First-principles data

amorphous Si2N2O, one H2 molecule, at one cell's bottleneck, in a ring of 7 Si, 5 N and 2 O atoms, centred 1.96 Å from the nearest atom of the undisturbed glass, closest contact H to O 1.99 Å
functional: PBE0-D3(BJ) on r²SCAN+rVV10 geometries
remark: not checked against measurements; a learned potential made the glass
Ea for permeation (highest transition state on the easiest route through the glass vs. the free gas): 1.06 eV
activation energy for diffusion, from the most stable site to the top of the easiest path through the glass: 1.08 eV

surface-bound Mo(NH2)(PF3)2 on (001)-oriented, Mo/N-terminated beta-phase Mo2N
functional: rev-vdW-DF2
remark: some starts fell apart, so it may be short-lived
total net Bader charge summed over the adsorbate atoms: -0.75 e
work function change upon adsorption at one adsorbate per 1.62 nm²: 0.12 eV
ω_max of the adsorbate (harmonic): 3427 cm-1

isolated slab with 5 metal-atom layers built from bulk P21/c HfO2 in the (111) orientation, bare
functional: r²SCAN+rVV10
remark: not checked against measurements
surface stress σs parallel to the 7.26 Å side of the cell (+ tensile, − compressive): 4.84 N/m
surface stress perpendicular to the 7.26 Å cell edge (tensile positive): 2.11 N/m
absolute value of the shear surface stress τxy with x parallel to the 7.26 Å lattice vector: 1.43 N/m

first intermediate in the aqueous oxidation of the Ge-Si bond of Ge(SiH3)2(OH)-SiH3 (a cluster model of SiGe) by HO2⁻, 3 further explicit waters, etchant at 1 mol/L, multistep oxidation; at this point: with the bond whole
functional: B3LYP-D4/C-PCM
Ge(central)–Si(leaving) bond length: 2.412 Å

decomposition of the NH adsorbate to H and N adatoms on rhodium (111)
functional: optB88-vdW//rev-vdW-DF2
remark: not checked against measurements
energy change of the surface reaction, each species adsorbed on its own: 0.15 eV

cubic diamond (C), v_C–N_C, charge -1, spin 1, about C3v symmetry, nucleus: N with 3 C at 1.47 Å, part of the defect, 2.74 Å from the atom with the most spin
functional: PBEsol on HSE06 geometries
¹⁴N isotropic hyperfine coupling constant: -2.04 MHz
¹⁴N anisotropic hyperfine constant b (A∥ = a + 2b): 0.10 MHz
¹⁴N nuclear quadrupole coupling constant: -6.91 MHz
Voronoi spin population of the atom: 0.012 electrons

aluminum and tantalum co-doped tetragonal-phase HfO2 (P42/nmc), at 3.12% and 3.12% of cation sites, respectively, stress-free, one quasi-random Hf30AlTaO64 cell
functional: r²SCAN+rVV10
remark: this method missed its lab check; the tetragonal cell is distorted, and is tetragonal only on average; the cell is held, and may deform if free; functionals disagree widely
mean strain-clamped static permittivity, electronic plus ionic: 45.9
smallest principal static relative permittivity, strain-clamped: 17.5
intermediate principal clamped static permittivity ε^S: 55.8
ε_max^S (static, largest principal value): 64.4

slab model of the tetragonal ZrO2 (001) surface (P42/nmc, free-standing, 2 cation layers), indexed on a 3.6 × 3.6 × 5.2 Å cell, in-plane lattice relaxed, with areas as cut, bare
functional: r²SCAN+rVV10
remark: the same calculation in HSE06 missed its lab check; the k-mesh can miss a band edge
E_vac − E_VBM(bulk) averaged over both surfaces: 7.90 eV

4H-SiC(0001), with one OH on each top Si atom, MoOCl4 adsorbed, 0.98 nm² cell
functional: transition-state theory on r²SCAN+rVV10
remark: not checked against measurements; an electron probably moves on adsorption; on the hexagonally stacked one of this polytype's two terraces
Arrhenius desorption activation energy of the intact molecule at 250 °C: 0.47 eV
log10(A_des / s⁻¹) for molecular desorption at 250 °C: 16.7
log10(k_des/s⁻¹) for molecular desorption at 150 °C: 11.1
log10(k_des/s⁻¹) for molecular desorption at 250 °C: 12.2
log10(k_des/s⁻¹) for molecular desorption at 350 °C: 12.9

CH3CNCH adsorbed on Ir(111)
functional: rev-vdW-DF2
total net Bader charge summed over the adsorbate atoms: -0.21 e
work function change upon adsorption at one adsorbate per 1.03 nm²: -0.30 eV
ω_max of the adsorbate (harmonic): 3023 cm-1

Li2CuAs in P6_3/mmc, r2SCAN structure
functional: PBEsol + Boltzmann transport with a constant relaxation time
remark: the same calculation in r2SCAN missed its lab check on Hall coefficients for a constant mean free path; so anisotropic that a polycrystal's value can lie far from the mean
normal Hall coefficient at 295 K (low field along a, negative for n-type conduction): -30.3 ×10⁻¹⁰ m³/C
295 K low-field ordinary Hall coefficient (B along c, electrons negative, holes positive): 23.9 ×10⁻¹⁰ m³/C
direction-averaged ordinary low-field Hall coefficient RH at 295 K (negative for electrons): -12.3 ×10⁻¹⁰ m³/C

bare (110) face of InP, surface P atom (bonded to 3 In, and to Ga of the adsorbate; 0.3 Å below the adsorbate-free surface's top heavy atom) beside reacted GaMe3 (split into C2H6Ga (on P) and CH3 (on In)), coverage 0.68 per nm²
functional: PBEsol ΔSCF on r²SCAN+rVV10 geometries
remark: its lab check passed, but had no case like this; other products may be lower
P 2p3/2 core ionization energy (relative to the vacuum level of the surface with no adsorbate, calibrated using one experimental peak): 133.76 eV
P 2p3/2 core-level shift with respect to the substrate line: 0.25 eV